amorphous InGaZnO₄, O atom (of a hydroxyl; neighbours Ga at 1.92 Å (which has 5 O), Zn at 1.98 Å (5 O); H at 0.983 Å; 0.98 Å from the defect) at interstitial H (charge -1; as a hydroxyl; nearest metals Ga at 2.4 Å, Ga at 2.4 Å, Zn at 2.6 Å, Zn at 3.1 Å and Zn at 3.1 Å); HSE06 on r2SCAN geometries (remark: such values missed their lab check; a learned potential made the glass; metals trap two of the electrons, and in HSE06 such forms are almost never as stable as charge +1; includes a lasting rearrangement of the glass); electric quadrupole coupling constant C_Q of the O-17 nucleus -5.13 MHz; asymmetry parameter η of the electric field gradient tensor 0.57
α-quartz SiO2 (P3221), C on Si's site next to S on O's site, charge 0, C1 symmetry, local vibrational mode: the highest of 3, in a phonon gap; RPBE at r2SCAN's lattice (remark: its lab check passed, but had no case like this); harmonic wavenumber 950 cm-1